Computed values

[r²SCAN] SiC (F4̄3m, cubic), P solute atom at an Si lattice site, coherent TB on (111),, rotation-type twin, total supercell charge +1 (remark: not checked against measurements): dopant segregation energy at the site closest to the fault plane, taken from the side of the polar fault with the lower dopant energy, negative values meaning segregation is favored = 0.141 eV, minimum segregation energy over sites near the planar fault, for the side of the polar fault on which the defect has the lower energy, negative if bound to the fault = 0.003 eV
[r²SCAN] Ru (P6₃/mmc, hexagonal), B interstitial at the (0001) I1 stacking fault (remark: not checked against measurements): segregation energy at the lowest-energy site in the fault (negative = bound) = -0.854 eV
[RPBE on r2SCAN geometries] Ir (Fm3̄m, cubic), Mo solute atom at an Ir lattice site, coherent TB on (111), (remark: not checked against measurements; the reference site may not be converged): segregation energy at the site closest to the fault plane (negative = bound) = -0.106 eV, segregation energy at the lowest-energy site near the fault (negative = bound) = -0.111 eV
[HSE06 on r2SCAN geometries (VASP)] GaP (F4̄3m, cubic), tin on a phosphorus site at an antiphase domain boundary lying on (110), laterally displaced from the ideal structure, net charge -1 e (e > 0) (remark: not checked against measurements; the reference site may not be converged): segregation energy at the site closest to the fault plane (negative = bound) = -0.595 eV
[PBEsol on r2SCAN geometries] Rh (Fm-3m), Ni on Rh's site at the intrinsic stacking fault on (111) (remark: not checked against measurements; this method finds another magnetic state): segregation energy at the site closest to the fault plane (negative = bound) = -0.080 eV
[r2SCAN (VASP)] Ge (Fd-3m), Al on Ge's site at the coherent twin boundary on (111), charge -1 (remark: not checked against measurements): segregation energy at the site closest to the fault plane (negative = bound) = 0.006 eV, segregation energy at the lowest-energy site near the fault (negative = bound) = -0.002 eV
[r²SCAN] Re (P6₃/mmc, hexagonal), substitutional Al solute on the Re site at the (0001) deformation fault (I2) (remark: not checked against measurements; the reference site may not be converged): segregation energy at the site closest to the fault plane (negative = bound) = 0.052 eV, segregation energy at the lowest-energy site near the fault (negative = bound) = -0.061 eV
[HSE06 on r2SCAN geometries] InP (F-43m), Sc on In's site at the antiphase boundary on (110), after sliding sideways from the ideal structure, charge 0 (remark: not checked against measurements): segregation energy at the site closest to the fault plane (negative = bound) = 0.768 eV, segregation energy at the lowest-energy site near the fault (negative = bound) = -0.056 eV
[RPBE on r2SCAN geometries] Ti (P6₃/mmc, hexagonal), substitutional Pd solute on the Ti site at the (0001) deformation fault (I2) (remark: not checked against measurements): segregation energy at the site closest to the fault plane (negative = bound) = -0.143 eV, segregation energy at the lowest-energy site near the fault (negative = bound) = -0.169 eV
[RPBE on r2SCAN geometries] Nb (Im-3m), As on Nb's site at the coherent twin boundary on (112), after sliding sideways from the ideal structure (remark: not checked against measurements; the reference site may not be converged): segregation energy at the site closest to the fault plane (negative = bound) = -0.151 eV
[PBEsol on r2SCAN geometries] TiSi₂ (Fddd, orthorhombic), W replacing Ti at a stacking fault with (001) fault plane, fault vector 1/4[110], cell axes ordered b < a < c (remark: not checked against measurements): segregation energy at the site closest to the fault plane (negative = bound) = -0.089 eV
[r2SCAN (VASP)] AlP (F-43m), N on P's site at the intrinsic stacking fault on (111), charge 0 (remark: not checked against measurements): segregation energy at the site closest to the fault plane (negative = bound) = 0.002 eV, segregation energy at the lowest-energy site near the fault (negative = bound) = -0.011 eV, change in the fault energy per 1% of sites (of the P sites, estimated for a dilute random solution) = -0.9 mJ/m²
[r2SCAN (VASP)] GaAs (F4̄3m, cubic), magnesium on a gallium site at an antiphase domain boundary lying on (110), laterally displaced from the ideal structure, net charge -1 e (e > 0) (remark: not checked against measurements; the reference site may not be converged): segregation energy at the site closest to the fault plane (negative = bound) = 0.634 eV, segregation energy at the lowest-energy site near the fault (negative = bound) = -0.093 eV
[RPBE on rescaled r2SCAN geometries (VASP)] Al (Fm3̄m, cubic), Al-site Pd at the (111) ISF (remark: not checked against measurements): segregation energy at the site closest to the fault plane (negative = bound) = 0.055 eV, segregation energy at the lowest-energy site near the fault (negative = bound) = -0.047 eV
[rev-vdW-DF2] Pt in place of one Co atom 0.1 Å below the Co/Si-terminated CoSi(100) surface (remark: this method missed its lab check on pure metals): E_segr from a like site at 4.3 Å depth to this site (negative if exothermic) = -1.30 eV
[PBEsol on r2SCAN geometries] GaSb (F4̄3m, cubic), antimony vacancy at a coherent twin boundary with (111) as the twin plane, rotation-type twin, total supercell charge +1 (remark: not checked against measurements): dopant segregation energy at the site closest to the fault plane, taken from the side of the polar fault with the lower dopant energy, negative values meaning segregation is favored = -0.059 eV